| compound | case | method | remark | energy change on reactive adsorption of the gas-phase molecule (negative if exothermic) [eV] |
|---|---|---|---|---|
| SiMe3Cl adsorbed on bare Nb(110) | coverage 0.81 per nm², reacted: split into SiC3H9 (on Nb) and Cl (on Nb), 1 Si-Cl bond opened | vdW-DF2 | the same calculation in r2SCAN+rVV10 missed its lab check; other products may be lower | -1.72 |
| C2H4 on the bare titanium (0001) surface | coverage 0.84 per nm², reacted: split into C2H2 (on Ti) and 2 × H (on Ti), 2 C-H bonds opened | vdW-DF2 | the same calculation in r2SCAN+rVV10 missed its lab check; other products may be lower | -3.33 |
| Hf(NEtMe)4 adsorbed on hydroxylated β-Ga2O3(010), with 5.8 terminal OH and 5.8 bridging OH per nm² | coverage 0.49 per nm², reacted: HfC12H34N4 (with H2 from the surface, on O) | RPBE-D3//r2SCAN+rVV10 | not checked against measurements; other products may be lower | -2.78 |
| NH2 on GaAs(110) with every top Ga capped by one OH and every top As capped by one H | coverage 0.74 per nm², reacted: NH3 (with H from the surface, unbound) | r2SCAN+rVV10 | not checked against measurements; the surface is metastable, as it has a lower form; other products may be lower | -2.24 |
| HBr on the bare copper (110) surface | coverage 0.93 per nm², reacted: split into Br (on Cu) and H (on Cu), 1 Br-H bond opened | rev-vdW-DF2 | the same calculation in r2SCAN+rVV10 missed its lab check | -1.78 |
| SiHMe3 adsorbed on bare wurtzite ZnO(10-10) | coverage 0.75 per nm², reacted: split into SiC3H9 (on O) and H (on Zn), 1 Si-H bond opened | RPBE-D3//r2SCAN+rVV10 | not checked against measurements; other products may be lower | -1.72 |
| N(SiH3)3/bare GaN(10-10) | coverage 1.01 per nm², reacted: split into Si3NH7 (on N) and 2 × H (on Ga), 2 Si-H bonds opened | HSE06-D3//r2SCAN+rVV10 | not checked against measurements; other products may be lower | -5.61 |
| NF3 on NH-terminated θ-TaN(0001), a complete NH layer occupying the next N sites | coverage 1.12 per nm², reacted: split into NF (on Ta) and 2 × F (on Ta), 2 F-N bonds opened | vdW-DF2 | not checked against measurements; an idealized termination; other products may be lower | -6.30 |
| NH2 on the α-Al2O3(0001) facet, hydroxylated with 5.1 terminal and 5.1 bridging OH per nm² | coverage 0.73 per nm², reacted: NH3 (with H from the surface, unbound) | ωB97M-V//r2SCAN+rVV10 | not checked against measurements; other products may be lower | -1.41 |
| MoF6 adsorbed on hydroxylated bixbyite In2O3(111), with 3.4 bridging OH per nm² | coverage 0.56 per nm², reacted: split into MoOF5 (with O from the surface, on In) and F (on In), 1 Mo-F bond opened | r2SCAN+rVV10 | not checked against measurements; other products may be lower | -3.15 |
| MoO2Cl2 adsorbed on bare monoclinic ZrO2(001) | coverage 0.93 per nm², reacted: split into MoO2Cl (on O and Zr) and Cl (on Zr), 1 Mo-Cl bond opened | rev-vdW-DF2//r2SCAN+rVV10 | not checked against measurements; the surface is metastable, as it has a lower form; other products may be lower | -3.24 |
| Et2Zn on the bare (110) face of IrO2 | coverage 0.83 per nm², reacted: split into ZnC2H5 (on Ir and O) and C2H5 (on Ir), 1 Zn-C bond opened | vdW-DF2 | the same calculation in r2SCAN+rVV10 missed its lab check; the thin slab distorts; other products may be lower | -3.14 |
| ZrCp(NMe2)3 adsorbed on Si0.5Ge0.5(100), with OH on each dimer's Si and H on its Ge, on alternate sides of the row | coverage 0.82 per nm², reacted: ZrC11H24N3 (with H from the surface, on O) | rev-vdW-DF2//r2SCAN+rVV10 | not checked against measurements; one random arrangement of the alloy; other products may be lower | -2.04 |
| trifluoroacetylacetone (enol) adsorbed on Si(111), with one H on each top Si atom | coverage 0.87 per nm², reacted: C5H6O2F3 (with H from the surface, on Si), 1 O-H bond opened and 1 O-H bond formed | HSE06-D3//r2SCAN+rVV10 | not checked against measurements; other products may be lower | -1.49 |
| atomic N adsorbed on α-quartz SiO2(0001) with 9.7 F per nm² | coverage 0.70 per nm², reacted: NO (with O from the surface, on Si) | ωB97M-V//r2SCAN+rVV10 | not checked against measurements; other products may be lower | -0.50 |
| C2H5SH(ads) on clean Ni(100) | coverage 1.04 per nm², reacted: split into C2H5S (on Ni) and H (on Ni), 1 S-H bond opened | r2SCAN+rVV10 | this method missed its lab check; other products may be lower | -3.50 |